Ga14AlTiO24 (P1); HSE; calculated bandgap 1.51 eV
La$_7$Ga$_{16}$MoO$_{36}$ (Cm); HSE; calculated bandgap 2.49 eV
YAlSe3 (P21/c); HSE; calculated bandgap 2.61 eV
Ca$_3$PtN (Pnma); r²SCAN; calculated bandgap 0.00 eV
Ta$_2$Si$_2$O$_7$ (Cmc2$_1$); HSE; calculated bandgap 1.69 eV
Hf$_2$Nb$_2$Rh (I4/mmm); GGA-PBEsol; calculated bandgap 0.00 eV
Hf$_2$Ru$_{12}$P$_7$ (P$\bar{6}$); r²SCAN; calculated bandgap 0.00 eV
Au3Bi5Sb (P31m); r²SCAN; calculated bandgap 0.00 eV
PrCuS2 (P21/c); r2SCAN+rVV10 (remark: 4f levels left out); calculated bandgap 1.36 eV
K$_3$Bi$_2$I$_6$Br$_3$ (P$\bar{3}$m1); HSE; calculated bandgap 2.51 eV
Ca$_5$Si$_2$N$_6$ (C2/m); HSE; calculated bandgap 3.73 eV
Be$_{16}$Si$_{16}$BiAs$_{31}$ (C2); r2SCANh; calculated bandgap 1.65 eV
CaSb$_2$F$_{12}$ (P$\bar{4}$m2); HSE06+D3; calculated bandgap 7.53 eV
L10 MnIr; r²SCAN; calculated bandgap 0.00 eV
Ca14HgCdO16 (P4/mmm); an optimally tuned hybrid with spin-orbit coupling; calculated bandgap 3.64 eV
CuAu-ordered Ga$_{0.5}$Al$_{0.5}$As (P$\bar{4}$m2); HSE; calculated bandgap 1.84 eV